{"compound": "monoclinic zinc diarsenide", "method": "r2SCAN", "E_f [eV atom⁻¹]": -0.17, "experimental value": "formation enthalpy -7.6 kcal/mol (298 K)"}
{"compound": "Ba2TmCu3O7", "space_group": "Pmmm", "method": "PBEsol", "E_f [eV atom⁻¹]": -1.92}
{"compound": "orthorhombic Nb₅B₆", "space_group": "Cmmm", "method": "r2SCAN", "E_f [eV atom⁻¹]": -0.84}
{"compound": "Cu5Zn8", "space_group": "I-43m", "method": "r2SCAN", "E_f [eV atom⁻¹]": -0.13, "experimental value": "formation enthalpy -158 kJ/mol (298 K)"}
{"compound": "tetragonal AlGaMgTe₄", "space_group": "I4̄", "method": "HSE06", "E_f [eV atom⁻¹]": -0.67}
{"compound": "SnW2O8", "space_group": "P2/c", "method": "HSE06", "E_f [eV atom⁻¹]": -1.92}
{"compound": "SrNiO3", "space_group": "P63mc", "method": "r2SCAN", "E_f [eV atom⁻¹]": -1.94}
{"compound": "hexagonal Cr₃Li₂SbO₈", "space_group": "P6₃mc", "method": "r²SCAN+U", "E_f [eV atom⁻¹]": -2.25}
{"compound": "tetragonal SnCd₂SiAs₄", "space_group": "I4̄", "method": "HSE06", "E_f [eV atom⁻¹]": -0.18}
{"compound": "La4Cu3MoO12", "space_group": "P21/m", "method": "r²SCAN+U", "E_f [eV atom⁻¹]": -2.60}
{"compound": "Sn2(PO4)2(SO4)", "space_group": "Cc", "method": "r²SCANh", "E_f [eV atom⁻¹]": -1.97}
{"compound": "orthorhombic Ni₃CuO₆", "space_group": "Cmmm", "method": "r²SCANh", "E_f [eV atom⁻¹]": -0.93}
{"compound": "Ti5NbMn4", "space_group": "P4/mmm", "method": "r2SCAN", "E_f [eV atom⁻¹]": -0.08}
{"compound": "orthorhombic Zn₄Ni₄Sr₃", "space_group": "Immm", "method": "r2SCAN", "E_f [eV atom⁻¹]": -0.06}
{"compound": "tetragonal Nb₃As", "space_group": "P4₂/n", "method": "r2SCAN", "E_f [eV atom⁻¹]": -0.51}
{"compound": "trigonal V₂CsI₆", "space_group": "P3̄1m", "method": "r2SCAN", "E_f [eV atom⁻¹]": -0.99}